Computed values

Ta5Nb5Mo2(010) slab [C2/m]; r2SCAN (remark: on (010), next to Nb and Ta); r2SCAN E_act for N2_ads dissociation 0.82 eV; N2 dissociated-state energy with the fragments next to each other (r2SCAN meta-GGA) -4.88 eV; transition-state energy ETS for dissociative adsorption of N2 (r²SCAN) -2.447 eV
Mn3Al(112) slab [I4/mmm]; r2SCAN (remark: on (112), next to Mn); r2SCAN E_act for N2_ads dissociation 1.09 eV; activation barrier Ea for dissociative adsorption of N2(g) calculated with the r2SCAN functional 0.66 eV; transition-state energy ETS for dissociative adsorption of N2 (r²SCAN) 0.66 eV
ThMn3Al2(10-10) slab [P6/mmm]; r2SCAN (remark: on the ThMn side of (10−10), next to Mn and Th); r2SCAN E_act for N2_ads dissociation 0.68 eV; N2 dissociated-state energy with the fragments next to each other (r2SCAN meta-GGA) -4.96 eV
Ca2Mg2Zn15 [R-3m], (0001) surface; r2SCAN (remark: on the CaZn6 side of (0001), next to Ca and Zn); r2SCAN E_act for N2_ads dissociation 1.94 eV; activation barrier Ea for dissociative adsorption of N2(g) calculated with the r2SCAN functional 1.69 eV; transition-state energy ETS for dissociative adsorption of N2 (r²SCAN) 1.694 eV
W2Ga(01-11) slab [P-3m1]; r2SCAN (remark: on (01−11), next to Ga and W); r2SCAN E_act for N2_ads dissociation 0.87 eV; N2 dissociated-state energy with the fragments next to each other (r2SCAN meta-GGA) -1.98 eV; transition-state energy ETS for dissociative adsorption of N2 (r²SCAN) -0.085 eV
GdMgIn(11-21) slab [P-62m]; r2SCAN (remark: on the GdIn side of (11−21), next to Gd and In); r2SCAN E_act for N2_ads dissociation 0.89 eV; N2 dissociated-state energy with the fragments next to each other (r2SCAN meta-GGA) -2.08 eV
BaAg5(10-10) slab [P6/mmm]; r2SCAN (remark: on the BaAg side of (10−10), next to Ag and Ba); r2SCAN E_act for N2_ads dissociation 3.21 eV; activation barrier Ea for dissociative adsorption of N2(g) calculated with the r2SCAN functional 3.05 eV; N2 dissociated-state energy with the fragments next to each other (r2SCAN meta-GGA) 2.76 eV; transition-state energy ETS for dissociative adsorption of N2 (r²SCAN) 3.045 eV
SrAl2(011) slab [Imma]; r2SCAN (remark: on (011), next to Al and Sr); r2SCAN E_act for N2_ads dissociation 0.30 eV; activation barrier Ea for dissociative adsorption of N2(g) calculated with the r2SCAN functional 0.35 eV
Hf2Al3C4(0001) slab [P6_3/mmc]; r2SCAN (remark: on the Al side of (0001), next to Al and C); r2SCAN E_act for N2_ads dissociation 1.54 eV; activation barrier Ea for dissociative adsorption of N2(g) calculated with the r2SCAN functional 1.30 eV; transition-state energy ETS for dissociative adsorption of N2 (r²SCAN) 1.296 eV
Ca2Rh3Zn [R-3m], (0001) surface; r2SCAN (remark: on (0001), nearest to Rh); r2SCAN E_act for N2_ads dissociation 1.41 eV; activation barrier Ea for dissociative adsorption of N2(g) calculated with the r2SCAN functional 0.06 eV; transition-state energy ETS for dissociative adsorption of N2 (r²SCAN) 0.056 eV
LaCoIn4(112) slab [Cmcm]; r2SCAN (remark: on (112), next to Co, In and La); r2SCAN E_act for N2_ads dissociation 1.97 eV; activation barrier Ea for dissociative adsorption of N2(g) calculated with the r2SCAN functional 0.80 eV; transition-state energy ETS for dissociative adsorption of N2 (r²SCAN) 0.784 eV
YGe2(010) slab [Cmmm]; r2SCAN (remark: on the first side of (010), next to Ge and Y); r2SCAN E_act for N2_ads dissociation 2.09 eV; activation barrier Ea for dissociative adsorption of N2(g) calculated with the r2SCAN functional 1.87 eV; N2 dissociated-state energy with the fragments next to each other (r2SCAN meta-GGA) 0.24 eV; transition-state energy ETS for dissociative adsorption of N2 (r²SCAN) 1.870 eV